Compound; Space group; Case; Theory; Remark; Result
CrW4; #87; -; DFT (LDA); -; D(E) averaged from about 0.2 eV below to about 0.2 eV above EF 0.569 states/eV per atom
La2ScSn2; #71; -; mBEEF; -; D(E) averaged from about 0.2 eV below to about 0.2 eV above EF 0.916 states/eV per atom
Au3Mg; #139; using the TiAu3 cell parameters; DFT-PBEsol; -; "D(E) averaged from about 0.2 eV below to about 0.2 eV above EF 0.282 states/eV per atom; mean carrier speed at the Fermi energy 12.35 10⁵ m/s; isotropically averaged Drude plasma energy 8.254 eV; bare in-plane plasma frequency ωp,ab 8.162 eV; intraband plasma frequency ωp (E ∥ c) 8.436 eV; direction-averaged ρλ 9.123 10⁻¹⁶ Ω m²"
GeLa2Ru2Si; #99; under 6 GPa pressure; DFT-PBEsol; -; D(E) averaged from about 0.2 eV below to about 0.2 eV above EF 0.755 states/eV per atom
La6LuO2Sc; #225; +1% (001) biaxial strain, out-of-plane dimension fixed; rMS-RPBEl; -; "D(E) averaged from about 0.2 eV below to about 0.2 eV above EF 0.866 states/eV per atom; strain-induced change in total energy 1.457 meV atom⁻¹; average in-plane stress (tensile positive) 1.108 GPa"
ZrSi2-type hafnium digermanide; -; under biaxial strain of +1.5% in the (001) plane; HISS; -; "D(E) averaged from about 0.2 eV below to about 0.2 eV above EF 0.237 states/eV per atom; strain-induced change in total energy 5.703 meV atom⁻¹; average in-plane stress (tensile positive) 3.481 GPa"
Mn2SnTe4; #65; -; DFT-PBEsol; not the ground state; "D(E) averaged from about 0.2 eV below to about 0.2 eV above EF 0.419 states/eV per atom; G_Hill 24.69 GPa; aggregate Young's modulus Y (VRH) 62.62 GPa; largest single-site spin moment (m_max) 3.993 μB; Poisson's ratio (Voigt–Reuss–Hill average) 0.268; aggregate compressional wave velocity VP 3.377 km s⁻¹"
GeTi2; #140; -; vdW-DF-cx; -; D(E) averaged from about 0.2 eV below to about 0.2 eV above EF 0.526 states/eV per atom
CaAg3Ga2; Cmmm; +2% biaxial strain in the (001) plane, other dimensions held; MS2; -; D(E) averaged from about 0.2 eV below to about 0.2 eV above EF 0.353 states/eV per atom
CaCu5; F-43m; on the lattice of LaCu5; SOGGA; -; D(E) averaged from about 0.2 eV below to about 0.2 eV above EF 0.504 states/eV per atom
CaRhSi; #129; -; r2SCAN+SOC; -; D(E) averaged from about 0.2 eV below to about 0.2 eV above EF 0.440 states/eV per atom
Zr4GeSi; I422; -4.5% biaxial strain in the (100) plane; DFT-r2SCAN; -; "D(E) averaged from about 0.2 eV below to about 0.2 eV above EF 0.415 states/eV per atom; strain-induced change in total energy 74.13 meV atom⁻¹; average in-plane stress (tensile positive) -14.17 GPa"
Zr3Pb; P63/mmc; on the lattice of Zr3Ga; PBEsol+SOC; -; D(E) averaged from about 0.2 eV below to about 0.2 eV above EF 0.754 states/eV per atom
Mo3S4Se2; P3m1; -; MGGAC; -; D(E) averaged from about 0.2 eV below to about 0.2 eV above EF 0.424 states/eV per atom
BP2Ti6; #189; -; OFR2; -; D(E) averaged from about 0.2 eV below to about 0.2 eV above EF 0.346 states/eV per atom
CuHfInPd; #216; under biaxial strain of +4.5% in the (110) plane; r2SCAN-L; -; "D(E) averaged from about 0.2 eV below to about 0.2 eV above EF 0.425 states/eV per atom; mean carrier speed at the Fermi energy 4.915 10⁵ m/s; strain-induced change in total energy 39.80 meV atom⁻¹; average in-plane stress (tensile positive) 7.655 GPa"
HfNbZn2; Fm-3m; -; WC; -; "D(E) averaged from about 0.2 eV below to about 0.2 eV above EF 1.045 states/eV per atom; mean carrier speed at the Fermi energy 2.472 10⁵ m/s"
AuBaCuGe2; #119; -; HSE03; -; D(E) averaged from about 0.2 eV below to about 0.2 eV above EF 0.329 states/eV per atom
MoNb3Ti4; #123; -; DFT (LDA); -; D(E) averaged from about 0.2 eV below to about 0.2 eV above EF 1.840 states/eV per atom
As2La2O2PdZn; #115; uniaxial strain ε = -0.8% along [100]; rev-vdW-DF2; -; D(E) averaged from about 0.2 eV below to about 0.2 eV above EF 0.451 states/eV per atom
ScV5; #65; using the ScMo5 cell parameters; revTPSS; -; D(E) averaged from about 0.2 eV below to about 0.2 eV above EF 1.579 states/eV per atom
Ag3Al2La; #65; -; AM05; -; D(E) averaged from about 0.2 eV below to about 0.2 eV above EF 0.438 states/eV per atom
ditungsten nitride (W2N); #194; -; optB88-vdW; -; D(E) averaged from about 0.2 eV below to about 0.2 eV above EF 0.674 states/eV per atom
Al4Cu5W; #123; using the WRu5Al4 cell parameters; DFT-r2SCAN; -; D(E) averaged from about 0.2 eV below to about 0.2 eV above EF 0.274 states/eV per atom
CGe4Sn3; #156; -; rev-vdW-DF2; -; D(E) averaged from about 0.2 eV below to about 0.2 eV above EF 0.110 states/eV per atom
Cd3SnS4; P4/mmm; on the lattice of Pb3SnS4; DFT (LDA); -; D(E) averaged from about 0.2 eV below to about 0.2 eV above EF 0.110 states/eV per atom
Ag5Zr; #65; using the ZrPd5 cell parameters; vdW-DF3-opt2; -; D(E) averaged from about 0.2 eV below to about 0.2 eV above EF 0.695 states/eV per atom
Co2FePb; #225; using the FeCo2Ge cell parameters; r2SCAN+rVV10; -; "D(E) averaged from about 0.2 eV below to about 0.2 eV above EF 0.647 states/eV per atom; mean carrier speed at the Fermi energy 3.178 10⁵ m/s; spin polarisation in the vicinity of the Fermi level -59.58 %; largest single-site spin moment (m_max) 3.072 μB"
CuTa2W2; #12; using the Ta2W2Mo cell parameters; DFT-PBEsol; -; D(E) averaged from about 0.2 eV below to about 0.2 eV above EF 0.896 states/eV per atom
platinum digermanide (PtGe2); #225; -; HSE12s; -; "D(E) averaged from about 0.2 eV below to about 0.2 eV above EF 0.332 states/eV per atom; mean carrier speed at the Fermi energy 8.575 10⁵ m/s; G_Hill 17.45 GPa; aggregate Young's modulus Y (VRH) 50.15 GPa; single-crystal elastic constant C11 159.4 GPa; single-crystal elastic constant C12 120.0 GPa"
AgAsEu4; #65; -; HISS; doubtful; D(E) averaged from about 0.2 eV below to about 0.2 eV above EF 0.451 states/eV per atom
Hf3N3Zr; #160; -; DFT-HSE06; -; D(E) averaged from about 0.2 eV below to about 0.2 eV above EF 0.439 states/eV per atom